{"compound": "PbBiO5P", "space_group": "P-1, triclinic", "method": "r2SCAN meta-GGA", "depth of the self-trapped hole's level [eV]": 1.88, "hole self-trapping energy [eV]": 0.74}
{"compound": "SrAlO4B", "space_group": "Pccn, orthorhombic", "method": "r2SCAN meta-GGA", "depth of the self-trapped hole's level [eV]": 2.64, "hole self-trapping energy [eV]": 1.10}
{"compound": "Mg7H4P6O24", "space_group": "P-1, triclinic", "method": "r2SCAN meta-GGA", "depth of the self-trapped hole's level [eV]": 2.61, "hole self-trapping energy [eV]": 1.08}
{"compound": "Sc2H3P3O9", "space_group": "P63/m, hexagonal", "method": "r2SCAN meta-GGA", "depth of the self-trapped hole's level [eV]": 2.58, "hole self-trapping energy [eV]": 1.10}